{"compound": "In2SeS", "space_group": "P63mc", "method": "rVV10", "E_form [eV atom⁻¹]": -0.54}
{"compound": "MoP", "space_group": "P-6m2", "system": "(11-20) surface, 9.7 Å film", "method": "PBEsol", "DOS within ~0.2 eV of EF [states/eV per atom]": 0.906}
{"compound": "CdZnSeTe", "space_group": "P3m1", "system": "(11-20) surface plane, film thickness 8.5 Å", "method": "PBE+D3(BJ)", "remark": "doubtful: it includes the strain energy of another functional's geometry", "specific surface energy [J m-2]": 0.28}
{"compound": "MgZnTe2", "space_group": "P3m1", "system": "(11-20) surface plane, film thickness 6.6 Å", "method": "PBE+D3", "VBM depth below vacuum [eV]": 5.48}
{"compound": "Sn4Se3S5", "system": "2D form", "method": "LDA", "remark": "doubtful: the cell and its end members may not have kept one structure", "ΔE_mix vs. isostructural 2D SnSe2 and 2D SnS2 [meV atom⁻¹]": 6.167}
{"compound": "SnSiGe2", "space_group": "P3m1", "method": "PBEsol", "E_form [eV atom⁻¹]": 0.09}
{"compound": "NiAg3", "space_group": "P4/mmm", "system": "(110) surface plane, film thickness 4.0 Å", "method": "PBEsol", "specific surface energy [J m-2]": 1.34}
{"compound": "CSi5", "space_group": "Amm2", "method": "r2SCAN", "calculated band-gap energy [eV]": 0.00}
{"compound": "Cd2SSe", "space_group": "R-3m", "system": "(11-20) surface plane, film thickness 5.9 Å", "method": "PET-OMAD-S (machine-learned potential)", "specific surface energy [J m-2]": 0.73}
{"compound": "TiTa2Si6", "space_group": "C222", "method": "PET-OMAD-S (machine-learned potential)", "E_form [eV atom⁻¹]": -0.61}
{"compound": "Ru2FeSi", "space_group": "Fm-3m", "system": "(110) surface plane, film thickness 4.2 Å", "method": "PBE", "mean NN distance [angstrom]": 2.484, "film thickness measured between the outermost atomic centers [angstrom]": 2.297, "minimum interatomic distance [angstrom]": 2.469}
{"compound": "Zn4S3Te", "space_group": "P3m1", "system": "(11-20) surface plane, film thickness 5.9 Å", "method": "PBEsol", "VBM depth below vacuum [eV]": 5.70}
{"compound": "TiGeSi", "space_group": "Fdd2", "system": "(100) surface, 3.7 Å film", "method": "PBE", "calculated band-gap energy [eV]": 0.00}
{"compound": "SbVSe4", "space_group": "P-6m2", "system": "Sn dopant on a vanadium site (Sn_{V}), at a (0001) biaxial strain of +2% (ordered structure's axes), site fraction 1/4", "method": "rev-vdW-DF2", "remark": "doubtful", "total magnetization of the cell [μB]": 3.36}
{"compound": "CsCl-type cobalt aluminide", "method": "WC", "DOS within ~0.2 eV of EF [states/eV per atom]": 0.376}
{"compound": "CdHgBe2S4", "space_group": "P3m1", "system": "(11-20) surface plane, film thickness 5.6 Å", "method": "r²SCAN+SOC", "remark": "doubtful: it includes the strain energy of another functional's geometry", "specific surface energy [J m-2]": 0.23}
{"compound": "zirconium germanate", "space_group": "I41/a", "system": "(001) surface plane, film thickness 7.9 Å", "method": "r2SCAN", "mean NN distance [angstrom]": 1.833, "film thickness measured between the outermost atomic centers [angstrom]": 7.072, "minimum interatomic distance [angstrom]": 1.777}
{"compound": "PdNi5", "space_group": "P2/m", "system": "(001) surface, 6.1 Å film", "method": "r2SCAN", "magnetization M [μ_B/atom]": 0.75}
{"compound": "K2PtCl6-type rubidium hexachlorotitanate", "system": "(111) surface plane, film thickness 17.7 Å", "method": "HSE06", "electron affinity [eV]": 4.11}
{"compound": "MgZnO2", "space_group": "R3m", "system": "(11-20) surface, 9.7 Å film", "method": "HSE06@PBE", "calculated band-gap energy [eV]": 3.63, "lab value": "Mg0.5Zn0.5O (alloy): band gap = 4.5 eV (film, metastable solid solution)"}
{"compound": "hexagonal sodium antimonide", "space_group": "P63/mmc", "system": "(0001) surface plane, film thickness 4.8 Å", "method": "SCAN", "calculated Eg (direct) [eV]": 0.931, "lab value": "bulk Na3Sb (α, P63/mmc): band gap = 1.1 eV"}
{"compound": "Hg2ZnS2Se", "space_group": "P3m1", "system": "(11-20) surface plane, film thickness 4.2 Å", "method": "MACE-MPA-0 (machine-learned potential)", "specific surface energy [J m-2]": 0.10}
{"compound": "cubic double perovskite strontium aluminum tantalate", "system": "neutral Li in an interstitial position (Li_{i}), 40-atom simulation cell, with respect to the elemental phases", "method": "PBE", "remark": "doubtful: it includes the strain energy of another functional's geometry", "E_f [eV]": 2.94}
{"compound": "MoReS2Se2", "space_group": "P21/m", "method": "LDA", "DOS within ~0.4 eV of EF [states/eV per atom]": 0.403}